Computed values

the niobium dioxide(100) surface in P2₁/c (outermost layer O, subsurface Nb) was studied in r2SCAN meta-GGA, where its m_loc of the uppermost Nb sites equals 0.00 μB. The (110) surface of B2 VRu in Pm-3m (ending in VRu over VRu) was studied in r2SCAN meta-GGA, where its m_loc of the uppermost V sites equals 1.54 μB.